Calculations on Li6Be2O5 (C2) with r²SCAN yield a volume of 8.1 Å³ per atom.

With GGA-PBEsol, we obtain for BaThW4Si4C2 (P4/mmm) a volume of 16.4 Å³ per atom.